Relaxed structures from a DFT study of Mo substituting for Ir at the Σ3 (112)[1-10] symmetric tilt grain boundary in CsCl-type IrAl

They can include metastable forms and reference structures, such as a clean host or a free molecule. Learned potentials proposed many of the starting structures, and made any amorphous part.

A periodic cell (Al80Ir79Mo), relaxed in r2SCAN with the first 24 atoms held:
160
Lattice="8.4672 5.1851 0 -8.4672 5.1851 0 0 0 24.7844" pbc="T T T"
Ir -2.117 1.778 0
Ir 2.117 1.778 0
Al -6.35 4.373 0
Al -2.117 4.373 0
Al 2.117 4.373 0
Al 6.35 4.373 0
Ir -2.117 6.963 0
Ir 2.117 6.963 0
Al 0 0.901 1.334
Al -4.234 6.087 1.334
Al 0 6.087 1.334
Al 4.234 6.087 1.334
Ir -4.233 3.48 1.367
Ir 0 3.48 1.367
Ir 4.233 3.48 1.367
Ir 0 8.665 1.367
Al 0 0.901 23.45
Ir -4.233 3.48 23.418
Ir 0 3.48 23.418
Ir 4.233 3.48 23.418
Al -4.234 6.087 23.45
Al 0 6.087 23.45
Al 4.234 6.087 23.45
Ir 0 8.665 23.418
Al -2.117 2.601 2.494
Al 2.116 2.601 2.494
Ir -6.352 5.2 2.523
Ir -2.118 5.201 2.522
Ir 2.116 5.2 2.523
Ir 6.349 5.201 2.522
Al -2.117 7.786 2.495
Al 2.117 7.786 2.494
Al -4.235 4.331 3.745
Al 0 4.331 3.745
Al 4.233 4.331 3.746
Al -0.001 9.516 3.746
Ir -0.001 1.734 3.775
Ir -4.235 6.919 3.775
Ir 0 6.92 3.775
Ir 4.232 6.92 3.775
Ir -2.118 3.46 4.973
Ir 2.116 3.459 4.977
Al -6.352 6.049 4.967
Al -2.118 6.049 4.965
Al 2.117 6.048 4.967
Al 6.35 6.049 4.966
Ir -2.118 8.645 4.976
Ir 2.116 8.645 4.977
Al 0 2.591 6.195
Ir -4.236 5.184 6.192
Ir 0 5.183 6.192
Ir 4.234 5.183 6.192
Al -4.234 7.775 6.196
Al 0 7.775 6.196
Al 4.233 7.776 6.195
Ir -0.002 10.368 6.192
Ir -2.117 1.726 7.405
Ir 2.114 1.719 7.411
Al -6.353 4.318 7.429
Al -2.117 4.315 7.422
Al 2.118 4.318 7.429
Al 6.35 4.322 7.432
Ir -2.117 6.905 7.407
Ir 2.119 6.904 7.41
Ir -4.239 3.444 8.608
Ir 0.005 3.443 8.608
Ir 4.229 3.445 8.604
Al -4.242 6.032 8.648
Al 0.01 6.032 8.648
Ir 0.003 8.629 8.604
Al -0.006 0.85 8.652
Al 4.24 6.035 8.652
Ir -2.116 5.155 9.843
Al -2.117 2.58 9.897
Al 2.123 2.576 9.903
Ir -6.368 5.16 9.87
Ir 2.135 5.161 9.871
Ir 6.35 5.185 9.864
Al -2.118 7.776 9.868
Al 2.11 7.761 9.903
Ir 0.005 1.726 11.029
Ir -4.226 6.895 11.005
Ir -0.011 6.896 11.005
Ir 4.228 6.911 11.029
Al -4.233 4.303 11.055
Al -0.004 4.303 11.055
Al 4.228 4.292 11.08
Al 0.004 9.479 11.078
Ir -2.126 3.391 12.392
Ir 2.048 3.401 12.392
Al 6.349 5.95 12.393
Al -6.316 6.001 12.393
Al -2.12 5.96 12.393
Al 2.081 6.001 12.393
Mo -2.12 8.524 12.392
Ir 2.168 8.587 12.392
Al -4.232 4.301 13.731
Al -0.003 4.301 13.732
Al 4.229 4.29 13.707
Al 0.004 9.477 13.708
Ir 0.006 1.725 13.756
Ir -4.224 6.894 13.781
Ir -0.01 6.894 13.781
Ir 4.228 6.909 13.756
Al -2.117 2.58 14.888
Al 2.123 2.576 14.882
Ir -6.368 5.159 14.915
Ir -2.116 5.154 14.942
Ir 2.135 5.16 14.914
Ir 6.351 5.184 14.921
Al -2.117 7.776 14.916
Al 2.111 7.76 14.881
Al -0.006 0.85 16.134
Al -4.242 6.032 16.138
Al 0.01 6.031 16.137
Al 4.24 6.035 16.133
Ir -4.239 3.443 16.177
Ir 0.005 3.443 16.177
Ir 4.23 3.444 16.182
Ir 0.003 8.629 16.181
Ir -2.117 1.725 17.38
Ir 2.114 1.718 17.375
Al -6.352 4.317 17.356
Al -2.116 4.315 17.363
Al 2.119 4.317 17.356
Al 6.35 4.322 17.353
Ir -2.117 6.905 17.378
Ir 2.119 6.903 17.375
Al 0 2.59 18.59
Ir -4.235 5.183 18.593
Ir 0.001 5.183 18.592
Ir 4.234 5.183 18.593
Al -4.234 7.775 18.589
Al 0 7.775 18.588
Al 4.234 7.775 18.59
Ir -0.001 10.367 18.593
Ir -2.117 3.46 19.812
Ir 2.117 3.459 19.808
Al -6.351 6.048 19.818
Al -2.117 6.048 19.82
Al 2.117 6.048 19.818
Al 6.35 6.049 19.819
Ir -2.117 8.645 19.809
Ir 2.116 8.644 19.808
Ir 0 1.734 21.01
Al -4.234 4.33 21.039
Al 0 4.33 21.039
Al 4.233 4.33 21.038
Ir -4.234 6.919 21.01
Ir 0 6.919 21.009
Ir 4.233 6.919 21.01
Al -0.001 9.515 21.038
Al -2.116 2.6 22.291
Al 2.117 2.6 22.29
Ir -6.35 5.2 22.261
Ir -2.117 5.2 22.262
Ir 2.117 5.2 22.262
Ir 6.351 5.2 22.262
Al -2.117 7.785 22.289
Al 2.117 7.785 22.29

A periodic cell (Al80Ir79Mo), relaxed in r2SCAN with the first 24 atoms held:
160
Lattice="8.4672 5.1851 0 -8.4672 5.1851 0 0 0 24.7844" pbc="T T T"
Ir -2.117 1.778 0
Ir 2.117 1.778 0
Al -6.35 4.373 0
Al -2.117 4.373 0
Al 2.117 4.373 0
Al 6.35 4.373 0
Ir -2.117 6.963 0
Ir 2.117 6.963 0
Al 0 0.901 1.334
Al -4.234 6.087 1.334
Al 0 6.087 1.334
Al 4.234 6.087 1.334
Ir -4.233 3.48 1.367
Ir 0 3.48 1.367
Ir 4.233 3.48 1.367
Ir 0 8.665 1.367
Al 0 0.901 23.45
Ir -4.233 3.48 23.418
Ir 0 3.48 23.418
Ir 4.233 3.48 23.418
Al -4.234 6.087 23.45
Al 0 6.087 23.45
Al 4.234 6.087 23.45
Ir 0 8.665 23.418
Al -2.116 2.597 2.495
Al 2.117 2.596 2.496
Ir -6.351 5.196 2.524
Ir -2.118 5.196 2.523
Ir 2.115 5.197 2.52
Ir 6.35 5.197 2.52
Al -2.118 7.781 2.495
Al 2.116 7.782 2.495
Al -0.001 4.323 3.747
Al 4.233 4.325 3.744
Al -0.002 9.508 3.747
Ir 0.001 1.726 3.775
Al -4.235 4.325 3.75
Ir -4.235 6.912 3.776
Ir -0.002 6.912 3.775
Ir 4.233 6.915 3.771
Ir -2.115 3.449 4.976
Ir 2.118 3.45 4.971
Al -6.349 6.037 4.971
Al -2.119 6.037 4.971
Al 2.116 6.04 4.964
Al 6.35 6.04 4.964
Ir -2.12 8.635 4.971
Ir 2.113 8.634 4.976
Al 0.005 2.575 6.197
Ir -4.234 5.166 6.2
Ir 0.003 5.166 6.191
Ir 4.233 5.176 6.183
Al -4.234 7.763 6.202
Al -0.007 7.76 6.197
Al 4.233 7.762 6.19
Ir -0.005 10.351 6.191
Ir -2.112 1.706 7.405
Ir 2.118 1.701 7.404
Al -6.361 4.3 7.434
Al -2.107 4.3 7.434
Al 2.125 4.299 7.428
Al 6.342 4.299 7.429
Ir -2.119 6.886 7.404
Ir 2.111 6.89 7.405
Al 0.007 0.825 8.648
Ir -4.234 3.414 8.599
Ir 0.022 3.414 8.611
Ir 4.234 3.436 8.606
Al -0.006 6.01 8.647
Al 4.234 6.014 8.639
Ir -0.024 8.598 8.612
Al -4.234 6.02 8.67
Al -2.112 2.568 9.889
Al 2.143 2.558 9.925
Ir -6.375 5.128 9.857
Ir -2.092 5.13 9.857
Ir 2.116 5.165 9.861
Ir 6.352 5.166 9.861
Al -2.143 7.743 9.925
Al 2.111 7.753 9.889
Ir -0.007 1.697 11.028
Al -4.235 4.254 11.022
Al 4.232 4.259 11.043
Ir 0.006 6.882 11.027
Ir 4.233 6.875 11.021
Al 0.006 4.269 11.056
Mo -4.235 6.838 11.148
Al -0.009 9.453 11.056
Ir -2.121 3.376 12.389
Ir 2.053 3.439 12.435
Al -6.388 5.989 12.393
Al -2.082 5.99 12.391
Al 2.109 5.991 12.391
Al 6.357 5.992 12.391
Ir -2.068 8.625 12.435
Ir 2.102 8.562 12.389
Al -4.235 4.327 13.67
Al -0.018 4.312 13.73
Al 4.233 4.279 13.714
Al 0.015 9.498 13.729
Ir 0.007 1.73 13.774
Ir -4.234 6.897 13.785
Ir -0.007 6.914 13.773
Ir 4.235 6.905 13.756
Al -2.122 2.601 14.884
Al 2.126 2.606 14.89
Ir -6.34 5.186 14.925
Ir -2.126 5.187 14.925
Ir 2.116 5.191 14.924
Ir 6.351 5.191 14.925
Al -2.125 7.792 14.89
Al 2.123 7.786 14.883
Al 0 0.866 16.14
Al 0.002 6.051 16.14
Al 4.234 6.054 16.136
Ir -4.233 3.465 16.163
Ir -0.002 3.462 16.176
Ir 4.234 3.472 16.187
Al -4.233 6.053 16.16
Ir 0.002 8.647 16.175
Ir -2.117 1.738 17.373
Ir 2.114 1.736 17.377
Al -6.349 4.33 17.359
Al -2.118 4.331 17.359
Al 2.118 4.335 17.36
Al 6.35 4.335 17.36
Ir -2.114 6.921 17.376
Ir 2.117 6.922 17.372
Ir 0 0.009 18.591
Al -4.234 2.604 18.585
Al -0.002 2.603 18.591
Al 4.233 2.607 18.592
Ir -4.234 5.195 18.593
Ir 0 5.195 18.591
Ir 4.234 5.2 18.597
Al 0.002 7.788 18.59
Ir -2.118 3.47 19.809
Ir 2.116 3.47 19.81
Al -6.351 6.058 19.82
Al -2.116 6.059 19.82
Al 2.118 6.059 19.819
Al 6.349 6.059 19.819
Ir -2.116 8.655 19.809
Ir 2.117 8.655 19.808
Ir -0.001 1.741 21.008
Al -4.234 4.337 21.041
Al -0.001 4.337 21.04
Al 4.233 4.339 21.04
Ir -4.234 6.926 21.009
Ir 0 6.926 21.009
Ir 4.234 6.929 21.01
Al 0 9.522 21.04
Al -2.117 2.604 22.291
Al 2.116 2.604 22.291
Ir -6.35 5.204 22.261
Ir -2.117 5.204 22.262
Ir 2.117 5.205 22.262
Ir 6.351 5.204 22.262
Al -2.117 7.79 22.291
Al 2.117 7.789 22.291

A periodic cell (Al80Ir79Mo), relaxed in r2SCAN with the first 24 atoms held:
160
Lattice="8.4672 5.1851 0 -8.4672 5.1851 0 0 0 24.7844" pbc="T T T"
Ir -2.117 1.778 0
Ir 2.117 1.778 0
Al -6.35 4.373 0
Al -2.117 4.373 0
Al 2.117 4.373 0
Al 6.35 4.373 0
Ir -2.117 6.963 0
Ir 2.117 6.963 0
Al 0 0.901 1.334
Al -4.234 6.087 1.334
Al 0 6.087 1.334
Al 4.234 6.087 1.334
Ir -4.233 3.48 1.367
Ir 0 3.48 1.367
Ir 4.233 3.48 1.367
Ir 0 8.665 1.367
Al 0 0.901 23.45
Ir -4.233 3.48 23.418
Ir 0 3.48 23.418
Ir 4.233 3.48 23.418
Al -4.234 6.087 23.45
Al 0 6.087 23.45
Al 4.234 6.087 23.45
Ir 0 8.665 23.418
Al -2.117 2.6 2.495
Al 2.116 2.598 2.497
Ir -6.353 5.196 2.522
Ir -2.118 5.203 2.516
Ir 2.117 5.197 2.522
Ir 6.349 5.197 2.523
Al -2.117 7.786 2.502
Al 2.117 7.782 2.497
Al -4.234 4.329 3.745
Al -0.001 4.33 3.745
Ir -0.003 1.731 3.769
Al 4.234 4.326 3.751
Ir -4.238 6.916 3.775
Ir 0.002 6.916 3.775
Ir 4.235 6.916 3.77
Al -0.003 9.511 3.751
Ir -2.118 3.468 4.956
Ir 2.111 3.45 4.971
Al -6.357 6.04 4.969
Al -2.117 6.047 4.966
Al 2.122 6.041 4.969
Al 6.35 6.047 4.973
Ir -2.118 8.638 4.984
Ir 2.121 8.635 4.971
Al -0.011 2.583 6.196
Ir -4.239 5.176 6.189
Ir 0.004 5.176 6.189
Ir 4.232 5.17 6.184
Al -4.241 7.767 6.203
Al 0.007 7.767 6.203
Al 4.243 7.768 6.196
Ir 0 10.355 6.184
Ir -2.117 1.739 7.38
Ir 2.092 1.701 7.404
Al -6.355 4.305 7.427
Al -2.117 4.308 7.422
Al 2.121 4.305 7.428
Ir -2.117 6.891 7.403
Ir 2.14 6.886 7.404
Al 6.35 4.321 7.463
Ir 4.198 3.412 8.603
Ir -4.239 3.454 8.612
Ir 0.005 3.454 8.612
Al -4.239 6.037 8.643
Al 0.006 6.037 8.643
Ir 0.035 8.597 8.602
Al -0.023 0.842 8.664
Al 4.257 6.027 8.665
Al -2.118 2.567 9.904
Al 2.123 2.59 9.894
Ir -6.345 5.177 9.867
Ir -2.117 5.172 9.863
Ir 2.112 5.178 9.869
Mo 6.35 5.176 9.897
Al -2.117 7.785 9.892
Al 2.109 7.775 9.894
Ir -4.234 6.882 11.038
Ir -0.001 6.881 11.039
Al -0.014 9.478 11.05
Ir 0.049 1.757 11.05
Al -4.241 4.294 11.053
Al 0.004 4.292 11.053
Al 4.243 4.294 11.05
Ir 4.183 6.943 11.052
Ir -2.126 3.419 12.406
Ir 2.147 3.422 12.412
Al -6.347 6.007 12.39
Al -2.118 5.987 12.39
Al 2.111 6.007 12.391
Al 6.35 5.983 12.366
Ir -2.125 8.54 12.443
Ir 2.071 8.606 12.412
Al -4.24 4.286 13.723
Al 0.004 4.287 13.723
Al 4.249 4.287 13.723
Al -0.019 9.473 13.723
Ir -0.005 1.709 13.756
Ir -4.229 6.891 13.771
Ir -0.004 6.891 13.771
Ir 4.239 6.892 13.756
Al -2.117 2.59 14.883
Al 2.116 2.588 14.884
Ir -6.357 5.176 14.92
Ir -2.116 5.171 14.93
Ir 2.123 5.176 14.921
Ir 6.351 5.181 14.925
Al -2.117 7.769 14.908
Al 2.118 7.773 14.884
Al 0 0.859 16.139
Al -4.235 6.039 16.141
Al 0.003 6.039 16.142
Al 4.234 6.043 16.139
Ir -4.235 3.453 16.173
Ir 0.001 3.453 16.173
Ir 4.234 3.452 16.176
Ir 0 8.637 16.176
Ir -2.117 1.729 17.376
Ir 2.116 1.727 17.373
Al -6.351 4.324 17.358
Al -2.117 4.323 17.361
Al 2.117 4.324 17.358
Al 6.35 4.324 17.36
Ir -2.117 6.912 17.379
Ir 2.117 6.913 17.373
Ir 0 0.003 18.591
Al -4.234 2.596 18.59
Al 0 2.596 18.59
Al 4.233 2.595 18.591
Ir -4.235 5.188 18.592
Ir 0.001 5.188 18.592
Ir 4.233 5.188 18.591
Al 0 7.78 18.591
Ir -2.117 3.464 19.81
Ir 2.117 3.463 19.808
Al -6.351 6.052 19.819
Al -2.117 6.052 19.822
Al 2.117 6.052 19.819
Al 6.35 6.053 19.819
Ir -2.117 8.649 19.81
Ir 2.116 8.648 19.808
Ir 0 1.737 21.008
Al -4.234 4.333 21.04
Al 0 4.332 21.04
Al 4.233 4.333 21.04
Ir -4.234 6.922 21.009
Ir 0 6.922 21.009
Ir 4.233 6.922 21.008
Al -0.001 9.518 21.04
Al -2.117 2.602 22.291
Al 2.117 2.602 22.291
Ir -6.35 5.201 22.261
Ir -2.117 5.202 22.262
Ir 2.117 5.202 22.261
Ir 6.35 5.202 22.262
Al -2.117 7.787 22.291
Al 2.117 7.787 22.291

A slab (Al80Ir79Mo), relaxed in r2SCAN with the first 24 atoms held:
160
Lattice="8.4672 5.1851 0 -8.4672 5.1851 0 0 0 36.31" pbc="T T F"
Al -0.002 0.932 17.431
Ir -4.236 3.514 17.407
Ir -0.002 3.514 17.407
Ir 4.231 3.514 17.407
Al -4.236 6.117 17.431
Al -0.002 6.117 17.431
Al 4.231 6.117 17.431
Ir -0.002 8.699 17.407
Ir -2.119 1.817 18.763
Ir 2.114 1.817 18.763
Al -6.353 4.407 18.77
Al -2.119 4.407 18.77
Al 2.114 4.407 18.77
Al 6.348 4.407 18.77
Ir -2.119 7.002 18.763
Ir 2.114 7.002 18.763
Al -0.002 0.924 20.101
Ir -4.236 3.503 20.126
Ir -0.002 3.503 20.126
Ir 4.231 3.503 20.126
Al -4.236 6.109 20.101
Al -0.002 6.109 20.101
Al 4.231 6.109 20.101
Ir -0.002 8.688 20.126
Al -6.35 5.964 6.499
Al -2.116 5.964 6.499
Al 2.117 5.964 6.499
Al 6.351 5.964 6.499
Ir -2.118 3.368 6.652
Ir 2.115 3.368 6.652
Ir -2.118 8.553 6.652
Ir 2.116 8.553 6.652
Al -4.236 4.297 7.505
Al -0.003 4.297 7.505
Al 4.231 4.297 7.505
Al -0.003 9.482 7.505
Ir 0 1.656 7.675
Ir -4.234 6.841 7.675
Ir 0 6.841 7.675
Ir 4.233 6.841 7.675
Al -2.12 2.574 8.923
Al 2.114 2.574 8.923
Al -2.12 7.759 8.923
Al 2.114 7.759 8.923
Ir -6.354 5.17 8.963
Ir -2.121 5.17 8.963
Ir 2.113 5.17 8.963
Ir 6.346 5.17 8.963
Al -0.004 0.875 10.07
Al -4.237 6.06 10.07
Al -0.004 6.06 10.07
Al 4.23 6.06 10.07
Ir -4.238 3.473 10.155
Ir -0.004 3.473 10.155
Ir 4.229 3.473 10.155
Ir -0.004 8.659 10.155
Al -6.354 4.332 11.349
Al -2.12 4.332 11.349
Al 2.113 4.332 11.349
Al 6.347 4.332 11.349
Ir -2.121 1.737 11.371
Ir 2.112 1.737 11.371
Ir -2.121 6.922 11.371
Ir 2.112 6.922 11.371
Ir -0.004 0.03 12.587
Al -4.237 2.619 12.553
Al -0.003 2.619 12.553
Al 4.23 2.619 12.553
Ir -4.238 5.215 12.587
Ir -0.004 5.215 12.587
Ir 4.229 5.215 12.587
Al -0.003 7.804 12.553
Ir -2.12 3.487 13.797
Ir 2.113 3.487 13.797
Al -6.354 6.076 13.802
Al -2.12 6.076 13.802
Al 2.113 6.076 13.802
Al 6.347 6.076 13.802
Ir -2.12 8.672 13.797
Ir 2.113 8.672 13.797
Ir -0.003 1.77 14.999
Al -4.237 4.363 15.017
Al -0.003 4.363 15.017
Al 4.23 4.363 15.017
Ir -4.237 6.955 14.999
Ir -0.003 6.955 14.999
Ir 4.23 6.955 14.999
Al -0.003 9.548 15.018
Ir -6.353 5.231 16.248
Ir -2.12 5.231 16.248
Ir 2.114 5.231 16.248
Ir 6.347 5.231 16.248
Al -2.119 2.633 16.272
Al 2.114 2.633 16.271
Al -2.119 7.818 16.271
Al 2.114 7.818 16.271
Al -2.12 2.627 21.27
Al 2.114 2.627 21.268
Ir -6.353 5.228 21.278
Ir -2.119 5.224 21.286
Ir 2.114 5.227 21.278
Ir 6.348 5.229 21.279
Al -2.119 7.813 21.272
Al 2.115 7.811 21.268
Ir -0.004 1.757 22.534
Al 4.232 4.349 22.507
Al -4.236 4.35 22.513
Al -0.004 4.351 22.513
Ir -4.237 6.94 22.535
Ir -0.003 6.94 22.535
Ir 4.231 6.942 22.534
Al -0.005 9.534 22.507
Ir -2.121 3.484 23.741
Ir 2.113 3.486 23.725
Al -6.352 6.069 23.739
Al 2.112 6.069 23.739
Ir -2.121 8.677 23.727
Ir 2.113 8.671 23.724
Al -2.12 6.076 23.753
Al 6.347 6.074 23.755
Ir -0.004 0.002 24.931
Ir -4.236 5.189 24.945
Ir -0.006 5.189 24.945
Ir 4.229 5.188 24.932
Al -4.232 2.603 24.97
Al -0.009 2.603 24.969
Al 4.238 2.608 24.971
Al -0.012 7.793 24.971
Ir 2.123 1.739 26.148
Ir 2.102 6.925 26.149
Ir -2.121 1.723 26.187
Al -6.361 4.324 26.232
Al -2.12 4.33 26.245
Al 2.12 4.324 26.231
Ir -2.121 6.942 26.161
Al 6.346 4.351 26.286
Al 0.032 0.838 27.335
Al 4.195 6.024 27.336
Ir -4.255 3.439 27.362
Ir 0.015 3.438 27.361
Ir 4.248 3.45 27.371
Al -4.231 6.034 27.378
Al -0.01 6.035 27.378
Ir -0.026 8.636 27.372
Ir -6.344 5.095 28.637
Ir -2.118 5.149 28.629
Ir 2.105 5.094 28.636
Al 2.109 2.531 28.741
Al 2.116 7.715 28.739
Al -2.122 2.729 28.849
Al -2.122 7.795 28.835
Mo 6.347 5.34 28.873
Ir -0.033 1.511 29.639
Ir 4.258 6.695 29.641
Ir -4.256 6.801 29.66
Ir 0.013 6.801 29.66
Al -4.226 4.219 29.823
Al -0.013 4.217 29.823
Al 4.085 4.127 29.899
Al 0.144 9.313 29.898

A slab (Al80Ir79Mo), relaxed in r2SCAN with the first 24 atoms held:
160
Lattice="8.4672 5.1851 0 -8.4672 5.1851 0 0 0 36.31" pbc="T T F"
Al -0.002 0.932 17.431
Ir -4.236 3.514 17.407
Ir -0.002 3.514 17.407
Ir 4.231 3.514 17.407
Al -4.236 6.117 17.431
Al -0.002 6.117 17.431
Al 4.231 6.117 17.431
Ir -0.002 8.699 17.407
Ir -2.119 1.817 18.763
Ir 2.114 1.817 18.763
Al -6.353 4.407 18.77
Al -2.119 4.407 18.77
Al 2.114 4.407 18.77
Al 6.348 4.407 18.77
Ir -2.119 7.002 18.763
Ir 2.114 7.002 18.763
Al -0.002 0.924 20.101
Ir -4.236 3.503 20.126
Ir -0.002 3.503 20.126
Ir 4.231 3.503 20.126
Al -4.236 6.109 20.101
Al -0.002 6.109 20.101
Al 4.231 6.109 20.101
Ir -0.002 8.688 20.126
Al 6.347 5.944 6.435
Mo -2.125 8.449 6.437
Al -2.116 5.817 6.466
Al -6.32 6.01 6.514
Al 2.085 6.011 6.514
Ir -2.117 3.327 6.677
Ir 2.128 3.41 6.653
Ir 2.102 8.596 6.653
Al -4.245 4.313 7.513
Al 0.006 4.31 7.518
Al 4.213 4.347 7.562
Al 0.01 9.526 7.561
Ir -0.001 1.676 7.688
Ir -4.166 6.907 7.672
Ir -0.071 6.905 7.672
Ir 4.229 6.864 7.688
Al -2.121 2.567 8.944
Al 2.123 2.58 8.911
Ir 6.347 5.152 8.939
Al -2.119 7.774 8.924
Al 2.104 7.765 8.912
Ir -6.343 5.19 8.968
Ir -2.121 5.174 8.97
Ir 2.101 5.19 8.968
Al -0.006 0.879 10.074
Al -4.234 6.067 10.071
Al -0.008 6.067 10.071
Al 4.233 6.064 10.074
Ir -4.238 3.478 10.155
Ir -0.003 3.479 10.154
Ir 4.221 3.474 10.165
Ir 0.005 8.659 10.164
Al 6.347 4.337 11.341
Ir -2.12 1.739 11.373
Ir 2.114 1.745 11.371
Al -6.35 4.338 11.351
Al -2.12 4.334 11.352
Al 2.111 4.338 11.352
Ir -2.121 6.928 11.376
Ir 2.112 6.929 11.372
Ir -0.004 0.031 12.583
Al -4.238 2.621 12.555
Al -0.002 2.621 12.555
Al 4.229 2.62 12.56
Ir -4.237 5.216 12.586
Ir -0.005 5.217 12.587
Ir 4.231 5.216 12.582
Al -0.003 7.805 12.56
Ir -2.12 3.488 13.799
Ir 2.113 3.489 13.798
Al -6.354 6.079 13.801
Al -2.12 6.078 13.804
Al 2.114 6.078 13.801
Al 6.347 6.078 13.804
Ir -2.12 8.675 13.797
Ir 2.113 8.674 13.798
Ir -0.003 1.77 14.998
Al -4.237 4.363 15.018
Al -0.003 4.363 15.019
Al 4.23 4.363 15.018
Ir -4.237 6.955 14.999
Ir -0.003 6.956 15
Ir 4.23 6.955 14.998
Al -0.003 9.549 15.018
Ir -6.353 5.231 16.247
Ir -2.12 5.231 16.248
Ir 2.114 5.232 16.248
Ir 6.348 5.231 16.248
Al -2.119 2.633 16.273
Al 2.114 2.634 16.272
Al -2.12 7.819 16.272
Al 2.114 7.818 16.272
Al -2.119 2.627 21.269
Al 2.114 2.627 21.269
Ir -6.353 5.228 21.278
Ir -2.119 5.228 21.278
Ir 2.114 5.228 21.278
Ir 6.348 5.228 21.278
Al -2.119 7.812 21.269
Al 2.114 7.812 21.269
Ir -0.004 1.754 22.534
Al -4.237 4.35 22.512
Al -0.003 4.35 22.512
Al 4.23 4.35 22.512
Ir -4.237 6.939 22.534
Ir -0.003 6.939 22.534
Ir 4.23 6.939 22.534
Al -0.004 9.535 22.512
Ir -2.121 3.487 23.723
Ir 2.112 3.487 23.723
Al -6.354 6.07 23.748
Al -2.12 6.07 23.748
Al 2.114 6.07 23.748
Al 6.347 6.07 23.748
Ir -2.121 8.672 23.723
Ir 2.112 8.672 23.723
Ir -4.238 5.186 24.944
Ir -0.004 5.186 24.944
Ir 4.229 5.186 24.944
Ir 8.463 5.186 24.944
Al -4.237 2.6 24.966
Al -0.003 2.6 24.966
Al 4.23 2.6 24.966
Al -0.003 7.785 24.966
Ir -2.121 1.741 26.157
Ir 2.113 1.741 26.157
Al -6.354 4.329 26.24
Al -2.12 4.329 26.24
Al 2.113 4.329 26.24
Al 6.347 4.329 26.24
Ir -2.121 6.926 26.157
Ir 2.113 6.926 26.157
Al -0.003 0.839 27.388
Ir -4.237 3.436 27.351
Ir -0.004 3.436 27.351
Ir 4.23 3.436 27.351
Al -4.236 6.024 27.388
Al -0.003 6.024 27.388
Al 4.231 6.024 27.388
Ir -0.004 8.621 27.351
Ir -6.35 5.107 28.639
Ir -2.116 5.107 28.639
Ir 2.117 5.107 28.639
Ir 6.351 5.107 28.639
Al -2.119 2.563 28.804
Al 2.115 2.563 28.804
Al -2.119 7.748 28.804
Al 2.115 7.749 28.804
Ir -0.001 1.634 29.66
Ir -4.234 6.819 29.66
Ir -0.001 6.819 29.66
Ir 4.233 6.819 29.66
Al -4.233 4.229 29.812
Al 0.001 4.229 29.812
Al 4.234 4.229 29.812
Al 0.001 9.415 29.812
